Computed values

Within PBEsol, tetragonal ordered Mg₀.₅Zn₀.₅O in I4̄2d, no. 122 (+0.75% isotropic strain within the (001) plane) is found to have a lowest zone-centre optic mode frequency (negative when imaginary) of 149.9 cm^-1, a relative permittivity ε_r (electronic contribution, averaged over directions) of 3.768 and a directionally averaged long-wavelength refractive index of 1.941.
Within PET-OMat-S (machine-learned potential), orthorhombic BaNi₂O₃ in Cmmm, no. 65 (remark: doubtful: it relaxed to a cell whose proportions differ from the given one's by over 8%) is found to have a lowest zone-centre optic mode frequency (negative when imaginary) of 88.89 cm^-1.
Within HSE06, rhombohedral CuInSe₂ (copper indium diselenide) in R3̄m, no. 166 is found to have a lowest zone-centre optic mode frequency (negative when imaginary) of -70.89 cm^-1.
Within MACE-MPA-0 (machine-learned potential), PbGe2SSe2 in Imm2 is found to have a lowest zone-centre optic mode frequency (negative when imaginary) of -122.4 cm^-1.
Within MACE-MPA-0 (machine-learned potential), trigonal Cu₅Mn₄Ni in P3m1, no. 156 (remark: not the ground state) is found to have a lowest zone-centre optic mode frequency (negative when imaginary) of 32.44 cm^-1.
Within PET-OMat-S (machine-learned potential), RuPd2Au6 in Immm is found to have a lowest zone-centre optic mode frequency (negative when imaginary) of 68.05 cm^-1.
Within PBEsol, GaCdBi2 in Fm-3m is found to have a lowest zone-centre optic mode frequency (negative when imaginary) of 63.91 cm^-1.
Within PBEsol, tetragonal H₂SSr₂ in I4/mmm, no. 139 is found to have a lowest zone-centre optic mode frequency (negative when imaginary) of 95.60 cm^-1, a relative permittivity ε_r (electronic contribution, averaged over directions) of 4.860, an energy at which optical absorption first reaches 10 per micrometre of 3.416 eV, a R(589 nm) of 17.55 %, a refractive index n (λ = 589 nm) of 2.442 and an optical extinction coefficient at a wavelength of 589 nm of 0.000.